{"formula": "MoMnCo₆", "sg": "Amm2, orthorhombic", "xc": "GGA-PBEsol", "remark": "doubtful", "spin polarisation near the Fermi level [%]": -25.04, "largest spin moment on one atom [μB]": 2.100}
{"formula": "CsRbHgSn", "sg": "Amm2, orthorhombic", "xc": "GGA-PBEsol", "computed widest gap near the Fermi level [eV]": 0.237, "computed gap between filled and empty levels [eV]": 0.237}
{"formula": "FeCoPt₄Ni₂", "sg": "I4/mmm, tetragonal", "case": "(100) face, slab thickness = 9.5 Å", "xc": "MACE-MPA-0 (machine-learned potential)", "surface energy [J/m²]": 2.05}
{"formula": "Ga₂Al₃P₅", "sg": "I4̄m2, tetragonal", "case": "neutral gallium on the aluminum site (site 2 of 2), 50-atom simulation cell, with respect to the elemental phases", "xc": "MACE-MPA-0 (machine-learned potential)", "defect formation energy [eV]": 0.42}
{"formula": "SrLaSi₃", "sg": "Cmcm, orthorhombic", "xc": "OFR2", "density of states within about 0.4 eV of the Fermi level [states/eV per atom]": 0.544}
{"formula": "Bi₂SSeI₂", "case": "iodine-site chlorine (site 2 of 2) in a sheet, 1/12 substitution", "xc": "r²SCAN", "remark": "doubtful", "electron affinity [eV]": 4.46}
{"formula": "Cs₂YbBrCl₃", "sg": "Immm, orthorhombic", "xc": "PET-OMat-S (machine-learned potential)", "highest zone-centre vibration of the computed cell [cm⁻¹]": 239.9, "energy of mixing from Cs2YbCl4 and Cs2YbBr4 in the I4/mmm structure [meV/atom]": 13.17}
{"formula": "CsAuCdTe₂", "sg": "C2/m, monoclinic", "case": "tellurium-site iodine, 1/12 substitution", "xc": "GGA-PBEsol", "lattice constant a [Å]": 6.932, "lattice constant b [Å]": 14.56, "lattice constant c [Å]": 7.055, "mean distance from the doped site to its 3 nearest neighbours [Å]": 2.957, "change in volume per atom [%]": 0.828}
{"formula": "Ba₆PtS₅", "sg": "C2/m, monoclinic", "case": "sulfur-site chlorine (site 3 of 3), 1/15 substitution", "xc": "r²SCAN", "net spin moment of the cell [μB]": 0.945, "largest spin moment on one atom [μB]": 0.021}
{"formula": "Cd₂Zn₂STe₃", "sg": "Pm, monoclinic", "case": "zinc-site indium (next to 4 Te), 1/8 substitution", "xc": "GGA-PBEsol", "remark": "doubtful", "substitution energy [eV]": 0.92}
{"formula": "SnGeSi₄", "sg": "I4̄m2, tetragonal", "case": "neutral silicon monovacancy (next to 2 Ge and 2 Si), cell size N_atoms = 30", "xc": "HSE06", "computed gap between filled and empty levels [eV]": 0.000}
{"formula": "CaPdRhGe₂", "sg": "I4̄m2, tetragonal", "case": "neutral calcium self-interstitial, cell size N_atoms = 25", "xc": "mBEEF", "density of states within about 0.4 eV of the Fermi level [states/eV per atom]": 0.420}
{"formula": "Zr₄C₃O", "sg": "Cmmm, orthorhombic", "case": "neutral carbon monovacancy (site 2 of 2), cell size N_atoms = 32", "xc": "GGA-PBEsol", "density of states within about 0.4 eV of the Fermi level [states/eV per atom]": 0.273}
{"formula": "Fe4Te3SeS4", "sg": "Cm", "xc": "GGA-PBEsol", "volume [Å³ per atom]": 16.6}
{"formula": "Cs₂RbMnO₄", "sg": "Imm2, orthorhombic", "case": "(100) face, slab thickness = 9.4 Å", "xc": "r²SCAN", "surface energy [J/m²]": 0.37}
{"formula": "WRh₄Pt₄", "sg": "I4/mmm, tetragonal", "case": "(110) face, slab thickness = 11.5 Å", "xc": "r²SCAN", "mean distance to the nearest neighbour [Å]": 2.650, "distance between the film's outermost nuclei [Å]": 9.633, "shortest distance between two atoms [Å]": 2.564}
{"formula": "VPtS₂Se₂", "sg": "C2/m, monoclinic", "xc": "r2SCAN+D3(BJ)", "mean spacing of the layers [Å]": 5.410}
{"formula": "Sc₂MnCo₃", "sg": "P3̄m1, trigonal", "xc": "GGA-PBEsol", "density of states within about 0.4 eV of the Fermi level [states/eV per atom]": 0.547, "spin polarisation near the Fermi level [%]": 25.56, "largest spin moment on one atom [μB]": 3.027}
{"formula": "Ba2RhPdGa", "sg": "P4/nmm", "case": "(101) surface, 8.5 Å film", "xc": "PET-MAD-S 1.6 (machine-learned potential)", "surface energy [J/m²]": 0.71}
{"formula": "Ir₂NiGa", "sg": "Fm3̄m, cubic", "xc": "optB88-vdW", "density of states within about 0.4 eV of the Fermi level [states/eV per atom]": 1.002, "spin polarisation near the Fermi level [%]": -17.64, "largest spin moment on one atom [μB]": 0.722}
{"formula": "MnFe₅CoNi", "sg": "Immm, orthorhombic", "case": "neutral hydrogen in an interstitial position, cell size N_atoms = 32", "xc": "GGA-PBEsol", "density of states within about 0.4 eV of the Fermi level [states/eV per atom]": 1.124, "spin polarisation near the Fermi level [%]": -2.02, "net spin moment of the cell [μB]": 64.05, "largest spin moment on one atom [μB]": 2.469}
{"formula": "Ag₂AlTe₃", "sg": "Cc, monoclinic", "case": "(010) face, slab thickness = 19.9 Å", "xc": "LDA", "remark": "doubtful: it includes the strain energy of another functional's geometry", "surface energy [J/m²]": 0.47}
{"formula": "Al₅Ga₃N₄P₄", "sg": "P1, triclinic", "xc": "r²SCAN", "energy of formation [eV per atom]": -0.72}
{"formula": "Ag₂In₂Sn", "sg": "P4/mbm, tetragonal", "xc": "r²SCAN", "remark": "doubtful", "density of states within about 0.2 eV of the Fermi level [states/eV per atom]": 0.437}